formula; space group; case; method; remark; result
GaSb; #216; germanium on the antimony sublattice at the Ga-core 30° Shockley partial dislocation, Burgers vector 1/6⟨112⟩, line along ⟨110⟩, glide plane (111), core structure: glide set, with its core atoms paired along the line, one defect per 17.3 Å of line; r2SCAN; -; "Ge nearest-neighbour distance at the dislocation core (q = -1) 2.42 Å; Löwdin charge on Ge at the dislocation core in charge state -1 -0.11 e; lowest-energy site to core center distance (q = -1) 6.8 Å; ΔV/V (Voronoi) of its most favorable site in the clean core (q = -1) -2.5 %"
(101) surface of α-cristobalite SiO₂ with 4.9 Q³ silanols/nm²; -; "band of the bend of OH bonded to Si (mixed with the Si-O stretch of OH bonded to Si; motion of the slab's own bonds; the lower in wavenumber of 2 such; 3 modes per cell) at the reacting site after the step O-HfCl3* + glycol → O-HfCl2(OCH2CH2OH)* + HCl (earlier: HfCl4 binds at O-H and loses Cl as HCl), lateral cell size 1.6 nm²"; rev-vdW-DF2; "not checked against measurements; the product may have lower forms"; I_IR per cell (E ⊥ surface) 150 km/mol
SiH2I adsorbed on Ni/Si-terminated NiSi(111) precovered with 8.6 CO per nm²; -; 1.16 nm² cell; rev-vdW-DF2; "the surface itself rearranges; the layer rearranges into a higher form than its reference, and a lower one may exist"; "shortest bond from adsorbate Si to surface Si 2.40 Å; Si–H bond length in the adsorbate 1.49 Å; Si–I bond length in the adsorbate 2.44 Å"
Hf; #194; bound vacancy–fluorine pair; r2SCAN+rVV10 on rescaled r2SCAN geometries; not checked against measurements; "base-10 logarithm of the number of vacancies per host atom needed to bind half of the fluorine atoms at 100 °C -10.5; base-10 logarithm of the number of vacancies per host atom needed to bind half of the fluorine atoms at 400 °C -6.2; base-10 logarithm of the number of vacancies per host atom needed to bind half of the fluorine atoms at 800 °C -4.2"
a-InGaZnO (In:Ga:Zn = 2:1:3); -; O atom (bonded to 2 Ga and 1 Zn at 1.84 to 1.97 Å), no defects, quench #4; r2SCAN with semicore states; "such values missed their lab check; a learned potential made the glass"; nuclear quadrupole coupling constant C_Q of ¹⁷O 4.74 MHz
clean tantalum (110) surface; -; reaction Mo(CO)6 → Mo(CO)5* + CO* (dissociative adsorption), 1.23 nm² slab cell; r2SCAN+rVV10; "the saddle covers only a later part of the step; the saddle may be that of another motion"; "ZPE correction to the activation barrier, relative to the adsorbed state 0.02 eV; zero-point correction to E_TS, with the separated reactants as the zero of energy -0.08 eV"
gaseous RhO(acac)(cod); -; acac: acetylacetonate, cod: 1,5-cyclooctadiene; ωB97X-D3(BJ); -; net dipole moment 3.78 D
amorphous In-Ga-Zn oxide (In:Ga:Zn = 1:2:1); -; "O atom (bonded to 3 Ga; 2.97 Å from the defect) at an O vacancy (charge +2; the missing O was bonded to 2 Ga and 1 Zn; nearest metals Ga at 2.5 Å, Zn at 2.7 Å, Ga at 2.7 Å, Ga at 2.9 Å and Ga at 3.1 Å)"; LAK on r2SCAN geometries; "such values missed their lab check; a learned potential made the glass"; nuclear quadrupole coupling constant C_Q of ¹⁷O 5.88 MHz
grain-boundary diffusion of Ti along the (101̄3)[12̄10] symmetric tilt boundary of hcp Ru; -; -; RPBE; the same calculation in r2SCAN missed its lab check; "Ti–V pair migration energy along [12̄10] (Ru sites) 1.26 eV; Ti–V pair migration energy along [303̄2̄] (Ru sites) 2.76 eV"
P atom replacing Si at the coincident-lattice interface between tetragonal MoSi₂(110) and the O-terminated (0001) face of α-quartz SiO₂; -; solute on the most compressed Si site, one per 1.59 nm², 9:7 cell match, 19° rotation, SiO₂ strain 4.4% and 4%; r2SCAN; "not checked against measurements; an idealized interface, with no sites tried inside the SiO2; the partner has distorted"; energy change on moving the solute from a substitutional site in bulk MoSi₂ to the segregation site 1.12 eV
gas-phase proton-transfer reaction PtF₆ + CH₃OH → Pt(CH₃O)F₅ + HF; -; -; ωB97M-V//ωB97X-D3(BJ); "this method missed its lab check on activation energies; strong spin-orbit coupling is left out"; enthalpy of the activated complex at 298 K relative to the separated-reactant asymptote (triplet route, elementary step 2 of 2) -62.2 kJ mol⁻¹
aqueous cleavage of the Si-N bond of SiCl(OH)2-NHSiH3 (a cluster model of nitride with leftover Cl) by two HF; -; microsolvated by 3 additional H2O, c(preassociated etchant) = 1 mol/L, associative path; ωB97M-V/SMD//B3LYP-D4; "this method missed its lab check; ωB97M-V's Si-N barriers are far below those from measured etch rates"; "Gibbs free energy barrier at 25 °C (largest rise from the reactants or any preceding minimum) 48.2 kJ mol⁻¹; log₁₀(k_TST/s⁻¹) per bond (25 °C, [preassociated etchant] = 1 M) 4.4"